Relaxed structures from a DFT study of these cases:
- an O vacancy with added S near the interface of amorphous HfO2 on amorphous In2O3
- an O vacancy near the interface of amorphous HfO2 on amorphous In2O3

They can include metastable forms and reference structures, such as a clean host or a free molecule. Learned potentials proposed many of the starting structures, and made any amorphous part.

A periodic cell (Hf40In52O157S, charge +2), relaxed in r2SCAN:
250
Lattice="11 0 0 0 11 0 0 0 26.2338" pbc="T T T"
O 10.862 9.48 0
Hf 7.706 8.121 0.214
Hf 5.631 5.43 0.33
O 9.517 7.134 0.262
O 5.811 9.435 0.271
O 10.969 4.568 0.424
In 1.819 5.662 0.52
O 3.924 6.386 0.501
In 9.805 0.215 0.634
O 1.039 0.815 0.563
O 7.701 0.874 0.745
O 2.702 3.656 0.985
O 2.765 9.659 1.102
In 5.699 0.31 1.393
In 0.743 2.886 1.398
In 4.258 8.242 1.358
O 3.759 1.25 1.59
O 6.533 7.116 1.618
O 8.658 9.338 1.65
O 9.885 1.973 1.894
In 10.743 8.285 1.862
In 7.897 2.827 2.037
O 1.548 7.207 2.038
O 5.58 4.553 2.106
In 2.105 0.124 2.443
O 6.076 1.975 2.655
In 4.176 3.034 2.693
O 0.994 4.713 2.902
O 0.199 10.132 3.047
O 8.191 4.638 3.153
O 5.599 10.135 3.243
O 1.345 1.918 3.28
In 7.476 9.169 3.307
O 4.286 7.425 3.355
In 6.38 5.95 3.452
In 10.13 5.296 3.584
O 10.052 7.411 3.705
In 2.358 6.38 3.751
In 10.279 1.41 3.921
O 8.238 1.921 4.081
O 3.496 4.473 4.164
O 7.154 7.558 4.463
O 2.68 10.504 4.487
In 6.324 0.905 4.563
In 1.573 3.556 4.643
O 4.32 1.953 4.657
O 10.413 3.399 4.807
In 4.229 8.992 4.803
O 7.871 10.373 4.948
In 0.786 9.521 5
O 2.243 7.986 5.24
In 8.197 3.619 5.353
O 6.34 4.998 5.4
O 1.284 5.54 5.556
In 8.947 7.491 5.583
O 10.728 0.416 5.679
O 9.198 5.465 5.667
In 4.76 3.655 5.825
In 3.183 0.82 6.116
O 6.664 2.384 6.197
O 5.103 10.666 6.173
O 1.839 2.499 6.41
O 10.36 8.829 6.454
O 4.609 7.852 6.599
In 9.014 10.52 6.63
In 10.762 4.827 6.925
In 2.594 6.668 6.957
In 5.979 6.269 7.141
O 7.545 7.837 7.126
O 4.148 5.133 7.252
In 0.343 1.532 7.521
O 4.196 2.27 7.526
O 9.704 3.014 7.483
O 1.88 10.838 7.59
In 6.006 1.288 7.828
In 5.766 9.271 7.775
O 1.549 4.939 8.133
O 7.433 10.713 8.053
O 10.094 6.346 8.243
O 10.152 10.995 8.393
In 0.4 9.219 8.544
In 3.009 3.609 8.587
O 7.284 5.085 8.565
O 1.699 7.631 8.567
In 8.296 7.095 8.937
O 4.702 10.816 9.027
O 5.949 7.661 9.122
O 1.535 2.136 9.347
In 8.776 3.436 9.332
In 2.675 0.31 9.551
O 6.606 2.271 9.586
In 0.662 6.021 9.662
O 9.557 8.722 9.743
In 8.665 10.697 9.965
O 10.461 4.334 10.106
O 4.134 4.357 10.193
In 6.132 4.358 10.18
O 1.381 9.928 10.392
O 9.4 1.682 10.603
In 5.564 0.771 10.811
O 6.717 9.986 10.789
O 8.142 6.819 11.031
In 5.391 8.358 11.041
In 0.398 2.808 11.068
O 3.599 1.182 11.27
O 7.874 4.005 11.275
O 3.556 7.366 11.319
O 0.485 7.089 11.436
O 1.728 4.637 11.541
S 6.732 6.406 11.814
In 9.68 8.18 11.85
In 1.921 8.604 11.875
In 3.621 5.389 11.989
O 8.97 10.203 12.092
In 8.232 2.283 12.31
O 6.584 1.098 12.542
O 0.998 1.77 12.792
In 3.094 2.276 12.987
O 10.101 3.893 13.012
In 0.414 5.533 12.968
O 4.529 3.777 13.069
O 5.591 8.917 13.137
O 0.177 8.992 13.292
In 7.14 10.221 13.287
In 8.342 5.114 13.402
O 9.594 6.803 13.485
O 3.017 9.096 13.532
In 10.246 10.802 13.647
O 9.289 1.609 13.99
O 7.218 3.383 14.079
O 4.112 6.121 14.159
O 1.59 4.048 14.263
O 3.668 1.074 14.573
Hf 0.142 2.708 14.601
Hf 4.467 8.194 14.723
O 8.812 9.392 14.692
O 6.961 5.774 14.823
O 0.867 6.504 14.786
In 2.242 10.514 14.797
Hf 5.415 4.319 14.874
O 0.502 0.597 15.145
O 6.928 0.382 15.172
Hf 10.486 7.998 15.211
Hf 7.952 2.223 15.642
O 9.628 3.695 15.634
Hf 2.491 5.547 15.576
O 6.211 8.39 15.711
O 1.201 8.925 15.726
O 3.608 3.86 15.908
O 3.878 9.817 16.032
Hf 4.924 0.66 16.191
O 5.913 2.656 16.225
O 9.245 6.572 16.33
O 3.341 7.262 16.32
Hf 7.105 6.849 16.548
Hf 8.09 10.11 16.541
O 9.164 0.864 16.578
O 0.875 2.505 16.59
O 5.598 5.405 16.804
O 10.049 9.399 16.934
Hf 9.37 4.763 17.32
Hf 0.102 0.809 17.427
O 1.782 5.088 17.379
Hf 2.244 8.567 17.403
O 8.015 3.245 17.492
O 6.226 10.719 17.469
O 3.649 1.193 17.603
Hf 2.566 3.141 17.668
O 7.818 8.409 17.761
O 1.518 10.451 17.897
Hf 6.224 4.018 18.05
O 0.653 7.503 18.097
O 7.643 5.623 18.282
O 4.395 3.424 18.57
O 10.622 4.476 18.773
Hf 9.928 8.635 18.846
O 8.463 10.421 18.807
O 1.497 1.713 18.937
O 10.078 1.583 19.045
Hf 6.557 9.694 19.14
O 3.186 9.085 19.178
O 5.832 7.849 19.344
Hf 2.929 0.18 19.392
Hf 1.206 5.851 19.376
O 2.129 3.92 19.641
O 3.132 6.319 19.553
O 9.021 7.228 19.91
O 4.963 10.745 19.918
Hf 0.23 2.953 20.148
O 6.106 4.486 20.108
Hf 7.124 6.421 20.255
O 10.486 9.933 20.256
Hf 8.933 0.616 20.439
Hf 4.083 3.667 20.545
Hf 4.016 7.707 20.502
O 7.195 1.809 20.599
O 0.472 7.453 20.607
O 3.65 1.709 20.799
O 7.188 10.24 21.061
O 0.279 4.924 21.175
O 1.917 10.76 21.196
O 8.433 5.13 21.274
O 9.574 2.494 21.353
O 5.458 6.698 21.502
Hf 5.628 0.781 21.564
Hf 0.838 9.11 21.734
Hf 7.446 3.496 21.843
Hf 9.89 6.533 21.839
O 1.086 2.477 21.987
O 3.189 4.732 21.981
O 7.79 7.578 22.013
O 2.762 8.085 22.024
O 5.365 2.848 22.164
O 9.312 0.128 22.384
O 10.002 8.526 22.632
O 4.243 10.916 22.728
Hf 2.463 1.066 22.821
Hf 8.045 9.557 22.89
Hf 1.312 4.444 23.019
O 6.442 4.804 23.17
O 0.668 6.471 23.173
Hf 10.219 1.786 23.301
Hf 6.447 6.822 23.388
O 6.771 0.337 23.51
O 8.199 2.796 23.533
Hf 4.431 4.397 23.62
O 6.15 8.85 23.632
O 0.799 0.595 23.815
O 2.983 2.821 23.808
O 1.147 9.04 23.814
O 9.244 6.266 23.891
O 4.532 6.44 23.944
O 10.754 3.655 24.01
Hf 2.606 7.31 23.988
O 2.485 5.22 24.514
Hf 5.009 10.297 24.537
Hf 10.466 7.865 24.678
O 8.572 9 24.797
O 3.123 0.427 24.859
O 3.512 8.903 24.915
O 9.339 1.124 25.032
Hf 7.411 1.771 25.107
In 9.391 4.744 25.334
O 6.897 6.542 25.393
O 4.993 3.851 25.492
O 5.471 1.103 25.59
O 1.269 7.357 25.594
Hf 1.763 10.09 25.551
In 3.538 2.23 25.871
O 7.799 3.623 26.207

A periodic cell (Hf40In52O157S, charge +2), relaxed in r2SCAN:
250
Lattice="11 0 0 0 11 0 0 0 26.2338" pbc="T T T"
O 10.916 9.513 0.04
Hf 7.728 8.214 0.236
O 5.88 9.53 0.232
Hf 5.454 5.578 0.261
O 9.533 7.197 0.299
O 10.971 4.606 0.44
In 9.845 0.252 0.639
O 1.091 0.855 0.579
O 3.819 6.589 0.613
In 1.754 5.763 0.746
O 7.745 0.908 0.752
O 2.717 3.737 1.003
O 2.841 9.707 1.151
In 5.74 0.402 1.375
In 0.772 2.92 1.391
O 3.789 1.327 1.591
In 4.404 8.39 1.564
O 6.487 7.377 1.746
O 8.689 9.399 1.687
O 9.923 2.013 1.886
In 7.942 2.884 2.012
O 5.549 4.714 2.047
In 10.698 8.388 1.95
O 1.487 7.343 2.211
In 2.155 0.18 2.475
O 6.097 2.089 2.639
In 4.194 3.147 2.671
O 1.001 4.815 2.897
O 8.184 4.7 3.147
O 0.215 10.226 3.109
O 5.611 10.158 3.153
O 1.372 1.983 3.296
In 7.46 9.13 3.323
In 6.388 6.013 3.465
O 4.298 7.513 3.537
In 10.122 5.372 3.6
O 9.932 7.476 3.754
In 10.301 1.442 3.909
In 2.382 6.496 3.876
O 8.261 1.966 4.057
O 3.497 4.57 4.176
In 6.326 0.948 4.516
O 2.701 10.53 4.498
O 4.29 2.054 4.605
In 1.585 3.635 4.639
O 7.094 7.598 4.603
O 10.43 3.461 4.784
O 7.891 10.417 4.895
In 4.292 9.052 5.019
In 0.827 9.594 5.063
In 8.191 3.644 5.338
O 6.342 5.03 5.403
O 2.291 8.066 5.425
O 1.288 5.603 5.603
O 10.727 0.472 5.69
O 9.177 5.49 5.688
In 8.915 7.521 5.697
In 4.766 3.699 5.822
In 3.186 0.9 6.068
O 5.11 10.806 6.079
O 6.661 2.407 6.178
O 1.841 2.594 6.452
O 10.372 8.875 6.476
In 9.008 10.561 6.597
In 10.74 4.856 6.934
O 4.686 7.973 6.858
In 6.013 6.288 7.137
In 2.601 6.702 7.085
O 4.144 5.168 7.264
O 7.591 7.8 7.324
In 0.332 1.538 7.515
O 4.211 2.309 7.515
O 9.727 3.007 7.461
O 1.868 10.894 7.535
In 5.954 1.179 7.721
O 7.451 10.707 7.999
O 1.478 4.966 8.185
O 10.098 6.411 8.241
In 5.915 9.127 8.229
O 10.136 0.01 8.413
In 2.882 3.555 8.493
O 7.331 4.879 8.505
In 0.333 9.178 8.558
O 1.7 7.644 8.693
O 4.648 10.792 8.934
In 8.308 6.907 9.154
In 8.667 3.292 9.25
O 6.047 7.173 9.258
O 1.427 2.154 9.385
In 2.615 0.315 9.499
O 6.608 2.123 9.533
In 0.587 6.009 9.732
O 9.58 8.698 9.765
In 5.966 4.155 9.898
In 8.65 10.667 9.944
O 4.013 4.232 10.15
O 10.14 4.454 10.151
O 6.692 9.698 10.344
O 1.351 9.939 10.393
O 9.284 1.73 10.675
In 5.556 0.47 10.77
In 0.216 2.94 11.081
O 3.612 1.03 11.216
O 3.848 7.29 11.177
In 5.925 7.842 11.249
O 7.468 4.068 11.347
O 7.993 6.986 11.303
O 1.558 4.642 11.432
O 0.635 7.154 11.481
In 2.221 8.535 11.638
In 3.49 5.331 11.885
In 9.776 8.236 11.857
O 8.915 10.207 12.081
In 8.046 2.337 12.383
O 6.6 0.883 12.454
O 0.869 1.69 12.711
In 8.438 5.371 12.692
In 3.004 2.052 12.894
O 10.067 3.928 12.928
O 4.262 3.663 13.037
O 5.658 8.93 12.996
In 0.52 5.596 13.087
In 10.471 0.024 13.258
O 9.78 6.821 13.426
O 0.133 9.098 13.376
O 3.053 9.302 13.358
In 7.226 10.13 13.484
S 5.713 6.09 13.668
O 3.085 6.375 13.741
O 9.252 1.591 13.971
O 7.152 3.322 14.157
O 1.511 3.983 14.23
O 7.266 6.299 14.208
Hf 4.296 8.103 14.519
O 3.715 1.081 14.599
Hf 0.063 2.705 14.638
Hf 5.258 3.826 14.813
O 8.669 9.2 14.826
In 2.199 10.495 14.787
O 0.489 0.604 15.108
O 0.612 6.321 15.13
O 6.961 0.351 15.226
Hf 10.478 8.043 15.207
Hf 2.376 5.503 15.569
O 5.994 8.301 15.561
Hf 7.974 2.195 15.697
O 9.611 3.654 15.691
O 1.274 8.843 15.706
O 3.542 3.806 15.906
O 3.803 9.753 16.033
Hf 4.925 0.526 16.247
O 3.42 7.135 16.24
O 5.913 2.483 16.335
O 5.943 5.178 16.338
O 9.169 6.561 16.284
Hf 7.138 6.925 16.349
O 9.222 0.858 16.62
O 0.888 2.493 16.599
Hf 8.16 10.1 16.611
O 10.071 9.282 16.997
Hf 9.345 4.803 17.325
Hf 0.151 0.798 17.445
Hf 2.387 8.536 17.358
O 1.843 5.052 17.461
O 6.272 10.721 17.523
O 3.673 1.151 17.643
O 8.035 3.23 17.557
O 7.575 8.402 17.647
Hf 2.57 3.099 17.71
O 1.525 10.376 17.922
Hf 6.255 4.036 17.969
O 0.807 7.479 18.131
O 7.551 5.686 18.212
O 4.404 3.53 18.518
O 10.62 4.498 18.772
O 8.546 10.291 18.851
O 10.102 1.563 19.05
O 1.512 1.669 18.952
Hf 10.175 8.62 18.967
O 3.236 9.017 19.199
Hf 6.594 9.644 19.163
Hf 2.958 0.127 19.421
Hf 1.273 5.825 19.384
O 5.832 7.838 19.463
O 2.143 3.871 19.672
O 3.212 6.238 19.65
O 9.045 7.26 19.848
O 4.988 10.709 19.933
O 6.157 4.485 20.072
Hf 0.239 2.955 20.15
Hf 7.147 6.412 20.246
O 10.591 9.982 20.343
Hf 8.96 0.594 20.443
Hf 4.13 3.692 20.524
O 7.235 1.799 20.595
O 0.479 7.51 20.609
Hf 4.053 7.662 20.596
O 3.708 1.717 20.759
O 7.221 10.245 21.069
O 0.318 4.955 21.175
O 2.006 10.729 21.241
O 9.599 2.505 21.344
O 8.469 5.149 21.275
Hf 5.654 0.786 21.546
O 5.504 6.64 21.598
Hf 7.491 3.492 21.829
Hf 0.903 9.118 21.829
Hf 9.906 6.566 21.86
O 1.11 2.481 21.991
O 3.234 4.721 21.982
O 7.841 7.595 21.994
O 5.407 2.87 22.14
O 2.784 8.029 22.115
O 9.328 0.148 22.388
O 10.037 8.55 22.676
O 4.287 10.946 22.741
Hf 2.509 1.085 22.84
Hf 8.065 9.576 22.904
Hf 1.341 4.471 23.024
O 6.519 4.776 23.222
O 0.616 6.468 23.23
Hf 10.261 1.792 23.293
Hf 6.599 6.784 23.448
O 6.811 0.318 23.516
O 8.244 2.77 23.506
Hf 4.479 4.41 23.61
O 6.197 8.819 23.652
O 0.839 0.575 23.789
O 3.026 2.835 23.821
O 9.147 6.307 23.905
O 1.186 9.018 23.898
O 10.782 3.668 24.01
O 4.668 6.412 24.14
Hf 2.667 7.306 24.109
O 2.544 5.241 24.47
Hf 5.066 10.309 24.55
Hf 10.487 7.887 24.735
O 8.611 9.049 24.825
O 3.16 0.449 24.877
O 3.56 8.934 24.939
O 9.397 1.121 25.024
Hf 7.467 1.778 25.101
In 9.418 4.757 25.321
O 4.977 3.908 25.522
O 6.929 6.58 25.516
O 5.509 1.165 25.567
Hf 1.832 10.109 25.608
O 1.28 7.329 25.656
In 3.557 2.272 25.881
O 7.892 3.58 26.172

A periodic cell (Hf40In52O157S, charge +3, net moment 1 μB), relaxed in r2SCAN:
250
Lattice="11 0 0 0 11 0 0 0 26.2338" pbc="T T T"
O 10.896 9.489 0.014
Hf 5.392 5.465 0.159
Hf 7.739 8.198 0.243
O 9.522 7.174 0.285
O 5.834 9.481 0.252
O 1.109 0.835 0.528
O 10.932 4.587 0.511
In 9.807 0.203 0.603
O 3.799 6.507 0.595
O 7.717 0.869 0.736
In 1.735 5.736 0.724
O 2.724 3.697 0.965
O 2.805 9.695 1.109
In 0.788 2.86 1.331
In 5.729 0.353 1.379
In 4.339 8.333 1.444
O 3.801 1.296 1.587
O 8.677 9.393 1.71
O 9.942 1.945 1.838
O 6.578 7.467 1.857
In 10.688 8.394 1.922
In 7.968 2.81 1.962
O 5.566 4.662 1.959
O 1.454 7.34 2.162
In 2.152 0.163 2.434
O 6.117 2.058 2.627
In 4.22 3.103 2.664
O 8.337 4.691 2.855
O 1.127 4.84 2.912
O 0.212 10.241 3.105
O 5.603 10.184 3.247
O 1.405 1.977 3.25
In 6.631 5.86 3.286
In 7.386 9.02 3.333
O 4.208 7.56 3.419
In 10.189 5.311 3.482
O 9.927 7.426 3.681
In 2.377 6.5 3.829
In 10.338 1.375 3.853
O 8.304 1.942 4.039
O 3.574 4.494 4.195
In 6.395 0.925 4.496
O 2.68 10.595 4.502
In 1.637 3.599 4.63
O 7.098 7.411 4.634
O 4.373 1.955 4.651
O 10.491 3.413 4.681
In 4.208 9.099 4.846
O 7.864 10.319 4.917
In 0.828 9.626 5.064
O 6.509 4.834 5.189
O 2.247 8.079 5.366
In 8.375 3.516 5.451
O 9.284 5.459 5.599
O 1.434 5.57 5.62
In 9.069 7.497 5.618
O 10.669 0.453 5.689
In 4.863 3.664 5.784
In 3.206 0.886 6.125
O 6.745 2.324 6.185
O 5.088 10.678 6.231
O 1.831 2.562 6.475
O 10.422 8.875 6.484
In 6.229 6.463 6.552
O 4.648 7.895 6.597
In 8.96 10.468 6.643
In 10.834 4.934 6.927
In 2.733 6.722 7.049
O 7.671 7.921 7.158
O 4.565 5.2 7.291
O 9.716 3.095 7.368
In 0.285 1.518 7.477
O 4.242 2.374 7.509
O 1.877 10.879 7.582
In 5.983 1.189 7.729
In 5.708 9.239 7.93
O 7.406 10.65 8.094
O 1.627 5.004 8.158
O 10.139 6.448 8.227
O 7.474 5.109 8.323
O 10.1 0.049 8.402
In 2.789 3.417 8.564
O 1.767 7.655 8.635
In 0.387 9.205 8.562
In 8.289 7.11 9.022
O 4.69 10.893 9.018
In 5.733 4.426 9.107
O 5.996 7.574 9.147
In 8.655 3.455 9.184
O 6.611 2.39 9.342
O 1.367 2.072 9.381
In 2.645 0.279 9.579
In 0.662 6.035 9.689
O 9.606 8.786 9.712
In 8.633 10.743 9.977
O 4.035 4.185 10.095
O 10.285 4.41 10.072
O 1.418 9.875 10.422
O 9.213 1.885 10.616
In 5.566 0.919 10.768
O 6.666 10.078 10.851
In 0.248 2.883 11.064
O 7.176 4.202 11.082
O 7.932 7.269 11.112
O 3.572 1.211 11.241
In 5.84 8.075 11.153
O 3.808 7.264 11.337
O 1.683 4.646 11.481
O 0.538 7.127 11.457
In 9.697 8.227 11.831
In 2.129 8.502 11.788
In 3.715 5.273 11.907
S 6.787 5.459 12.027
O 9.027 10.28 12.031
In 8.177 2.618 12.365
O 6.639 1.256 12.469
O 0.864 1.782 12.758
In 2.986 2.22 12.987
O 9.952 3.967 12.963
In 0.412 5.549 12.956
O 4.421 3.687 13.116
O 5.872 8.65 13.178
In 7.146 10.306 13.166
O 0.238 9.062 13.317
O 9.667 6.88 13.495
O 3.151 9.025 13.496
In 10.275 10.893 13.566
O 9.232 1.663 13.987
In 8.518 5.282 14.106
O 7.222 3.495 14.187
O 1.5 4.038 14.235
O 4.031 6.056 14.192
O 3.624 1.007 14.535
Hf 0.082 2.699 14.623
O 8.817 9.451 14.614
Hf 4.557 8.105 14.717
In 2.24 10.416 14.729
O 6.678 5.978 14.812
O 0.813 6.48 14.832
Hf 5.322 4.325 14.874
O 6.874 0.348 15.11
O 0.526 0.598 15.127
Hf 10.51 8.086 15.138
Hf 7.884 2.14 15.645
O 9.576 3.781 15.598
Hf 2.445 5.545 15.589
O 1.237 8.902 15.737
O 6.231 8.465 15.833
O 3.539 3.825 15.904
O 3.889 9.759 15.996
Hf 4.879 0.602 16.177
O 5.87 2.6 16.23
O 9.044 6.43 16.195
O 3.369 7.226 16.34
O 9.14 0.803 16.544
Hf 8.048 10.023 16.477
O 0.788 2.522 16.603
Hf 6.994 6.833 16.656
O 5.569 5.309 16.866
O 10 9.281 16.877
Hf 0.085 0.781 17.413
Hf 9.318 4.724 17.393
O 1.78 5.072 17.413
Hf 2.253 8.524 17.429
O 8.017 3.181 17.489
O 6.242 10.73 17.458
O 3.59 1.132 17.574
Hf 2.536 3.113 17.663
O 7.823 8.357 17.804
O 1.458 10.388 17.932
Hf 6.209 3.924 18.082
O 0.648 7.474 18.131
O 7.629 5.559 18.332
O 4.374 3.337 18.568
O 10.612 4.456 18.805
Hf 9.905 8.611 18.846
O 8.474 10.38 18.786
O 1.481 1.679 18.923
O 10.068 1.553 19.025
Hf 6.554 9.669 19.123
O 3.184 9.037 19.206
Hf 2.908 0.136 19.393
Hf 1.212 5.824 19.409
O 5.83 7.804 19.367
O 2.118 3.88 19.646
O 3.145 6.278 19.6
O 9.037 7.179 19.911
O 4.957 10.725 19.888
O 6.066 4.458 20.123
Hf 0.226 2.917 20.151
Hf 7.109 6.394 20.304
O 10.467 9.884 20.275
Hf 8.932 0.573 20.419
Hf 4.058 3.619 20.536
O 7.185 1.769 20.563
Hf 4.024 7.664 20.562
O 0.493 7.405 20.67
O 3.621 1.661 20.81
O 7.184 10.194 21.041
O 0.285 4.89 21.199
O 1.91 10.706 21.196
O 9.568 2.458 21.33
O 8.429 5.092 21.284
Hf 5.622 0.736 21.547
O 5.473 6.687 21.606
Hf 7.448 3.443 21.82
Hf 0.836 9.07 21.767
Hf 9.882 6.502 21.859
O 1.068 2.435 21.995
O 3.19 4.708 21.968
O 7.811 7.548 22.012
O 2.765 7.996 22.093
O 5.36 2.805 22.151
O 9.306 0.097 22.367
O 10.004 8.497 22.663
O 4.246 10.847 22.701
Hf 2.474 1.022 22.808
Hf 8.044 9.532 22.887
Hf 1.303 4.409 23.043
O 6.475 4.744 23.19
Hf 10.228 1.742 23.28
O 0.554 6.394 23.273
O 6.763 0.276 23.472
O 8.207 2.713 23.481
Hf 6.594 6.74 23.484
Hf 4.438 4.352 23.57
O 6.191 8.768 23.679
O 0.809 0.529 23.794
O 2.969 2.79 23.794
O 9.073 6.266 23.919
O 1.162 8.969 23.851
O 10.752 3.608 24.049
Hf 2.64 7.265 24.072
O 4.661 6.336 24.173
O 2.523 5.199 24.466
Hf 5.037 10.261 24.523
Hf 10.468 7.841 24.71
O 3.149 0.397 24.829
O 8.597 9.029 24.816
O 3.538 8.874 24.935
O 9.346 1.062 24.998
Hf 7.425 1.739 25.076
In 9.402 4.727 25.343
O 4.969 3.783 25.451
O 5.487 1.085 25.557
O 6.883 6.555 25.578
O 1.268 7.308 25.634
Hf 1.795 10.076 25.552
In 3.523 2.2 25.855
O 7.866 3.527 26.125

A periodic cell (Hf40In52O157S, charge +3, net moment 1 μB), relaxed in r2SCAN:
250
Lattice="11 0 0 0 11 0 0 0 26.2338" pbc="T T T"
O 10.873 9.476 0.033
Hf 7.703 8.165 0.224
O 5.837 9.491 0.247
Hf 5.504 5.512 0.326
O 9.508 7.169 0.319
O 10.954 4.559 0.49
In 9.78 0.197 0.62
O 1.067 0.783 0.561
In 1.815 5.649 0.571
O 3.845 6.5 0.642
O 7.714 0.878 0.734
O 2.691 3.66 0.994
O 2.73 9.571 1.194
In 0.744 2.796 1.254
In 5.741 0.358 1.385
In 4.405 8.346 1.524
O 3.784 1.26 1.588
O 6.472 7.287 1.717
O 8.637 9.378 1.684
O 9.889 1.958 1.859
In 10.638 8.386 1.927
In 7.929 2.892 2.031
O 5.572 4.633 2.097
O 1.486 7.282 2.154
In 2.137 0.155 2.462
O 6.106 2.033 2.643
In 4.187 3.083 2.678
O 1.091 5.129 2.877
O 8.229 4.763 3.01
O 0.211 10.204 3.08
O 1.384 2.046 3.208
O 5.59 10.131 3.179
In 7.445 9.139 3.346
In 6.474 5.962 3.464
O 4.296 7.538 3.519
In 10.115 5.394 3.563
O 10.003 7.501 3.764
In 10.308 1.475 3.88
In 2.469 6.505 3.921
O 8.275 2.051 4.099
O 3.519 4.545 4.166
In 6.334 0.97 4.538
O 2.676 10.563 4.491
O 4.307 2.048 4.616
O 10.497 3.512 4.629
In 1.611 3.663 4.612
O 7.153 7.57 4.585
O 7.891 10.461 4.878
In 4.287 9.093 4.988
In 0.811 9.602 5.047
O 6.403 5 5.405
O 2.294 8.089 5.407
In 8.264 3.614 5.5
O 1.357 5.602 5.627
O 10.717 0.499 5.653
O 9.242 5.483 5.669
In 8.957 7.514 5.709
In 4.791 3.7 5.827
In 3.174 0.91 6.078
O 5.098 10.809 6.091
O 6.665 2.391 6.217
O 1.821 2.596 6.405
O 10.369 8.909 6.468
In 8.998 10.584 6.59
O 4.691 7.971 6.815
In 10.808 4.912 6.964
In 6.043 6.29 7.121
In 2.66 6.745 7.101
O 4.189 5.176 7.257
O 7.606 7.802 7.307
O 9.685 3.061 7.353
In 0.334 1.566 7.487
O 4.189 2.317 7.513
O 1.849 10.898 7.54
In 5.933 1.183 7.745
O 7.432 10.696 8.003
O 1.558 5.014 8.193
O 10.143 6.462 8.231
In 5.887 9.136 8.212
O 10.119 0.07 8.378
In 2.94 3.595 8.544
O 7.353 4.896 8.485
In 0.349 9.231 8.545
O 1.721 7.697 8.682
O 4.633 10.802 8.94
In 8.336 6.93 9.135
In 8.687 3.315 9.241
O 6.021 7.194 9.218
O 1.457 2.177 9.349
In 2.612 0.334 9.509
O 6.589 2.14 9.544
In 0.646 6.051 9.728
O 9.594 8.756 9.724
In 6.01 4.205 9.936
In 8.637 10.685 9.927
O 10.278 4.398 9.988
O 4.056 4.3 10.192
O 6.655 9.718 10.383
O 1.328 9.986 10.415
O 9.298 1.726 10.642
In 5.552 0.52 10.766
In 0.263 2.952 11.049
O 3.615 1.093 11.217
O 8.043 6.997 11.235
O 3.787 7.364 11.21
In 5.912 7.837 11.2
O 7.59 4.09 11.278
O 1.6 4.675 11.465
O 0.598 7.148 11.494
In 2.149 8.591 11.709
In 9.742 8.228 11.817
In 3.527 5.408 11.949
O 8.91 10.204 12.067
In 8.068 2.361 12.344
O 6.612 0.887 12.458
O 0.895 1.716 12.666
In 3.031 2.123 12.906
O 10.014 3.967 12.901
In 8.327 5.393 12.912
O 4.301 3.723 13.082
In 0.419 5.576 13.055
O 5.763 8.743 13.102
In 10.503 0.043 13.155
S 5.981 6.036 13.235
O 0.195 9.116 13.292
O 3.132 9.287 13.388
O 9.676 6.905 13.468
In 7.259 10.148 13.479
O 9.257 1.596 13.921
O 3.294 6.359 13.91
O 7.15 3.398 14.113
O 1.507 3.996 14.219
O 3.674 1.078 14.587
Hf 0.115 2.647 14.621
Hf 4.286 8.092 14.647
In 2.211 10.493 14.781
Hf 5.264 3.974 14.868
O 8.689 9.243 14.861
O 0.464 0.553 15.026
O 0.621 6.371 15.012
O 6.949 0.388 15.213
Hf 10.5 8.104 15.181
O 8.169 5.591 15.372
Hf 7.977 2.249 15.635
Hf 2.344 5.511 15.577
O 6.028 8.132 15.614
O 9.725 3.55 15.718
O 1.288 8.845 15.696
O 3.521 3.818 15.901
O 3.848 9.743 16
Hf 4.907 0.572 16.221
O 5.884 2.546 16.264
O 3.37 7.146 16.337
O 5.787 5.288 16.407
O 9.19 0.938 16.595
O 0.951 2.379 16.552
O 9.441 6.826 16.609
Hf 7.198 6.924 16.558
Hf 8.161 10.2 16.619
O 10.16 9.579 17.028
Hf 9.36 4.809 17.218
Hf 0.115 0.728 17.443
O 1.746 5.034 17.44
Hf 2.334 8.537 17.412
O 7.987 3.286 17.476
O 6.207 10.632 17.459
O 3.697 1.183 17.645
Hf 2.537 3.09 17.7
O 7.807 8.459 17.756
O 1.627 10.431 17.853
Hf 6.215 4.071 17.974
O 0.738 7.527 18.155
O 7.543 5.686 18.257
O 4.373 3.536 18.522
O 10.56 4.47 18.758
O 8.433 10.449 18.834
Hf 10.004 8.592 18.86
O 1.492 1.667 18.951
O 10.094 1.539 19.054
O 3.225 9.041 19.214
Hf 6.555 9.672 19.171
Hf 2.944 0.152 19.411
Hf 1.197 5.814 19.383
O 5.83 7.829 19.395
O 3.142 6.251 19.613
O 2.105 3.877 19.672
O 9.005 7.23 19.913
O 4.976 10.753 19.919
Hf 0.203 2.945 20.136
O 6.117 4.479 20.08
Hf 7.119 6.404 20.276
O 10.516 9.906 20.253
Hf 8.928 0.611 20.449
Hf 4.085 3.692 20.526
O 7.202 1.798 20.616
O 0.456 7.442 20.633
Hf 4.016 7.656 20.553
O 3.67 1.723 20.779
O 7.181 10.226 21.088
O 0.272 4.918 21.187
O 1.94 10.733 21.218
O 8.433 5.129 21.296
O 9.571 2.494 21.351
Hf 5.626 0.789 21.564
O 5.466 6.662 21.567
Hf 7.455 3.486 21.846
Hf 0.844 9.095 21.767
Hf 9.884 6.535 21.857
O 1.077 2.466 21.998
O 3.2 4.724 22.004
O 7.801 7.571 22.038
O 2.756 8.044 22.071
O 5.371 2.863 22.161
O 9.329 0.113 22.384
O 10.008 8.521 22.665
O 4.249 10.926 22.739
Hf 2.464 1.058 22.831
Hf 8.045 9.555 22.901
Hf 1.314 4.439 23.027
O 6.471 4.78 23.223
O 0.639 6.448 23.221
Hf 10.239 1.774 23.291
Hf 6.498 6.794 23.438
O 6.783 0.318 23.519
O 8.227 2.778 23.522
Hf 4.45 4.381 23.625
O 6.164 8.823 23.664
O 0.812 0.566 23.811
O 3.004 2.804 23.825
O 9.199 6.272 23.934
O 1.149 9.002 23.863
Hf 2.62 7.29 24.043
O 10.78 3.635 24.051
O 4.575 6.41 24.06
O 2.487 5.209 24.534
Hf 5.025 10.295 24.544
Hf 10.465 7.855 24.717
O 8.587 9.017 24.826
O 3.13 0.402 24.894
O 3.523 8.896 24.933
O 9.367 1.109 25.023
Hf 7.437 1.764 25.097
In 9.399 4.72 25.339
O 4.962 3.891 25.536
O 6.885 6.559 25.484
O 5.483 1.137 25.572
Hf 1.795 10.046 25.586
O 1.269 7.332 25.655
In 3.567 2.224 25.87
O 7.847 3.576 26.186
